| compound | symmetry | system | functional | remark | result |
|---|---|---|---|---|---|
| trigonal HfMo2ReS8 | P3m1 | - | GGA-PBE | - | average DOS within approximately ±0.4 eV of the Fermi level 0.274 states/eV per atom |
| HfZrMo4N6 | P312 | -1% biaxial strain in the (0001) plane | GGA-PBE | - | average DOS within approximately ±0.4 eV of the Fermi level 0.315 states/eV per atom |
| monoclinic ordered NbAs0.75P0.25 | Cm | - | vdW-DF-cx | - | average DOS within approximately ±0.4 eV of the Fermi level 0.283 states/eV per atom |
| NbSSe | P-6m2 | P-6m2 order with 5% unlike pairs | LDA | doubtful | average DOS within approximately ±0.4 eV of the Fermi level 0.699 states/eV per atom |
| Ir5Sn7 | I4mm | -1.5% biaxial strain in the (001) plane | GGA-PBE | doubtful | average DOS within approximately ±0.4 eV of the Fermi level 0.352 states/eV per atom |
| orthorhombic MoW2S9 | Cmmm | - | r²SCAN | - | average DOS within approximately ±0.4 eV of the Fermi level 0.549 states/eV per atom |
| Ta2NbWS8 | P2/m | - | r²SCAN | - | average DOS within approximately ±0.4 eV of the Fermi level 0.534 states/eV per atom |
| Cu5FeSe6 | P3m1 | +3% biaxial strain in the (0001) plane | GGA-PBEsol | - | average DOS within approximately ±0.4 eV of the Fermi level 0.614 states/eV per atom; spin polarization near EF -33.16 %; maximum atom-resolved spin moment 2.516 Bohr magnetons; mean in-plane normal stress in the tension-positive convention 3.010 GPa |
| orthorhombic HfTi2VO8 | Pmmm | - | GGA-PBEsol | doubtful: the average over energy may be far from the value at the Fermi level itself, and can even change the other way | average DOS within approximately ±0.4 eV of the Fermi level 0.255 states/eV per atom |
| orthorhombic TiNiSi | Pnma | +1% biaxial strain in the (001) plane | GGA-PBE | - | average DOS within approximately ±0.4 eV of the Fermi level 0.580 states/eV per atom; E_strained − E_unstrained 2.368 meV atom⁻¹; mean in-plane normal stress in the tension-positive convention 3.058 GPa |
| trigonal Ag5LiF6 | P-3m1 | (0001)-plane biaxial strain: -1% | GGA-PBE | - | average DOS within approximately ±0.4 eV of the Fermi level 0.074 states/eV per atom; E_strained − E_unstrained 0.735 meV atom⁻¹; mean in-plane normal stress in the tension-positive convention -0.545 GPa |
| trigonal Al2InGa3N3As3 | P31m | - | GGA-PBEsol | - | average DOS within approximately ±0.4 eV of the Fermi level 0.202 states/eV per atom |
| hexagonal Hf3Al3C5 | P63/mmc | (0001)-plane biaxial strain: +1% | MS2 | - | average DOS within approximately ±0.4 eV of the Fermi level 0.082 states/eV per atom |
| Ta3NbS7Se | P3m1 | - | LDA | doubtful | average DOS within approximately ±0.4 eV of the Fermi level 0.658 states/eV per atom |
| trigonal Ta3MoS7Se | P3m1 | - | LDA | doubtful | average DOS within approximately ±0.4 eV of the Fermi level 0.463 states/eV per atom |
| orthorhombic Hf2Zr3Ti3Si8 | Pmm2 | - | LDA | - | average DOS within approximately ±0.4 eV of the Fermi level 0.537 states/eV per atom |
| Si8Ge3C3Sn2 | P3m1 | +2% uniaxial strain along [0001], other dimensions held | r²SCAN | - | average DOS within approximately ±0.4 eV of the Fermi level 0.180 states/eV per atom; E_strained − E_unstrained 5.371 meV atom⁻¹; uniaxial stress (tension positive) 4.465 GPa |
| ZrTi3Si8 | C222 | - | GGA-PBEsol | - | average DOS within approximately ±0.4 eV of the Fermi level 0.343 states/eV per atom |
| CdSnO2 | Pm | on the lattice of MgSnO2 | PBE+D3(BJ) | - | average DOS within approximately ±0.4 eV of the Fermi level 0.089 states/eV per atom |
| cubic CoSe2 | Pa-3 | - | GGA-PBEsol | - | average DOS within approximately ±0.4 eV of the Fermi level 0.716 states/eV per atom; maximum atom-resolved spin moment 0.014 Bohr magnetons; spin polarization near EF 0.17 % |
| monoclinic Ta2WMo3C6 | Cm | [001] axis strained uniaxially by +4.5% | GGA-PBE | - | average DOS within approximately ±0.4 eV of the Fermi level 0.449 states/eV per atom; E_strained − E_unstrained 20.14 meV atom⁻¹; uniaxial stress (tension positive) 12.67 GPa |
| trigonal TaW5N6 | P3m1 | - | SCAN | - | average DOS within approximately ±0.4 eV of the Fermi level 0.649 states/eV per atom |
| orthorhombic WMo2ReS8 | Pmm2 | [001] axis strained uniaxially by -0.75% | optB88-vdW | doubtful: the average over energy may be far from the value at the Fermi level itself, and can even change the other way | average DOS within approximately ±0.4 eV of the Fermi level 0.240 states/eV per atom |
| monoclinic PdNiSi2 | Pm | - | GGA-PBE | - | average DOS within approximately ±0.4 eV of the Fermi level 0.311 states/eV per atom |